First-principles data

With r2SCAN meta-GGA, we obtain for an O atom (bonded to 2 In, 1 Ga and 1 Zn; 2.95 Å from the defect) at an O vacancy holding one H (charge -1; as H on metal; the missing O was bonded to 1 In, 1 Ga and 2 Zn; nearest metals In at 1.7 Å, Zn at 2.1 Å, Zn at 2.2 Å, Ga at 2.6 Å and Ga at 3.5 Å) in amorphous In-Ga-Zn-O (In:Ga:Zn = 1:1:2) (remark: such values missed their lab check; a learned potential made the glass; metals trap two of the electrons, and in HSE06 such forms are almost never as stable as charge +1) a ¹⁷O quadrupole coupling C_Q (eQV_zz/h) of -4.05 MHz and an electric field gradient asymmetry parameter of 0.24.

With r2SCAN meta-GGA, we obtain for Pca2₁ HfO2 with 6.25% Nd on cation sites, compensated by vacancies on 1.56% of O sites ((111) film at 0% biaxial strain, one quasi-random Hf30Nd2O63 cell, uniform polarization reversal through the tetragonal structure) (remark: not checked against measurements; the tetragonal structure is distorted) an energy barrier to polarisation reversal, ΔEb of 65.0 meV per formula unit, a relative energy of the reversed state (initial state = 0, dopants not redistributed) of 35.2 meV per formula unit and a Ps along c (ΔP/2) of 46.7 μC/cm².

Calculations on a free-standing (111) nanofilm (thickness 1.85 nm) of Sc-Al compound ScAl [No. 221] (19 atomic layers, both faces Al-terminated, 300 K, current along [10-1], by projection on atomic spheres) with r2SCAN meta-GGA yield a ballistic conductance projected onto layer 7 from the top (Al), normalised to the total of 0.6 %, a ballistic conductance projected onto layer 8 from the top (Sc), normalised to the total of 10.9 %, a ballistic conductance projected onto layer 9 from the top (Al), normalised to the total of 0.6 % and a ballistic conductance projected onto layer 10 from the top (Sc), normalised to the total of 12.2 %.

With r2SCAN on r2SCAN+rVV10 geometries, we obtain for a C atom (bonded to 3 H and C; C-C 1.54 Å) of intact adsorbed ZnEt2 on fluorine-terminated m-HfO2(001) with a bridging F density of 7.6 nm⁻² (coverage 0.95 per nm²) (remark: one of several forms of this termination; the surface is metastable, as it has a lower form) a ground-state Bader charge of C of 0.06 e, a C Bader charge (core-hole state, incl. hole charge) of -1.09 e and a Bader electrons gained by the adsorbate upon core-hole creation (overestimates the charge transfer) of 0.12.

With PBE0-D3(BJ)/SMD//B3LYP-D4, we obtain for OH⁻ attack on the Si-Si bond of SiH2(NH2)-SiH3 in water (cluster model of silicon-rich silicon nitride) (3 further explicit waters, etchant at 1 mol/L, associative path) (remark: this method missed its lab check; the change with temperature is unreliable) a log10(k_Eyring/s⁻¹) per bond at 80 °C with 1 mol/L etchant of 5.8.

With ωB97M-V/SMD//B3LYP-D4, we obtain for the second transition state in the aqueous cleavage of the In-P bond of In(OH)2(H2O)-PH2 (a cluster model of InP) by acetic acid (3 further explicit waters, etchant at 1 mol/L, a path on which the metal first binds the new group; at this point: In-O forms) a Wiberg bond index of the In–P bond to the leaving group of 0.89, an IAO partial charge of the central In of 1.31 e, a leaving-phosphorus IAO charge of -0.29 e and an In-O WBO (bond being formed) of 0.13.

With ωB97X-D3(BJ), we obtain for the TS of the protolysis MoO(NH2)2Cl2(g) + NH3(g) → MoO(NH2)3Cl(g) + HCl(g) (singlet path, step 2 of 2) an interatomic distance R(Mo-Cl) for the bond cleaved during the reaction of 3.91 Å, a Mayer bond order (MBO) of the Mo–Cl bond cleaved during the reaction of 0.05, an interatomic distance R(H-N) for the bond cleaved during the reaction of 1.46 Å, a Mayer bond order (MBO) of the H–N bond cleaved during the reaction of 0.26, a Mo-N internuclear distance for the bond formed in going from reactants to products of 2.06 Å and a Mo-N Mayer bond order (bond formed by the reaction) of 0.86.

With rev-vdW-DF2, we obtain for the reaction Mo((CH3)3CN)2Cl2* → Mo((CH3)3CN)Cl2* + (CH3)3CN* on Mo(110) precovered with 9.1 CO per nm² (1.75 nm² cell) (remark: this method missed its lab check on clean surfaces' barriers; the barrier may be far too high, as the path may not begin at the reactant's lowest pose; the surface itself rearranges; the layer rearranges into a higher form than its reference, and a lower one may exist; the clean surface was searched harder than the layer; only an estimate, as no saddle converged) a change in transition-state energy from the clean surface, with both energies relative to the gas of 4.13 eV.